Al4FeMn3 (No. 123) (-1.5% biaxial strain in the (110) plane) was studied in HSE03 (remark: doubtful: it relaxed to a cell whose proportions differ from the given one's by over 8%), where its DOS near E_F (about ±0.2 eV) equals 0.409 states/eV per atom, its degree of spin polarisation around E_F equals -52.71 %, its maximum site-projected spin moment equals 3.834 μB, its strain energy E_s equals 10.94 meV per atom and its ⟨σ_∥⟩ (tension positive) equals -3.939 GPa.
Within DFT (r2SCAN), Sn2ZnMgAs4 (No. 82) is found to have a conduction-band effective mass of 0.05 m_e.